substitutional scandium at the Hf site in the 180° polarization domain wall lying on (010) in Pca2_1 HfO2, opposite tetragonal-mode signs in the two domains, no polar-layer offset (locally Pbca), q = -1, defect at nonpolar parent coordinates (0, 0, 0), 53 Å² of DW per defect by r2SCAN+rVV10 → shortest bond distance around Sc at the energetically preferred domain-wall site 2.06 angstrom, Sc Bader charge at the energetically favoured wall site 2.13 e, shortest Sc bond length in the preferred domain 2.05 angstrom, net Bader charge of Sc in the lower-energy domain 2.13 e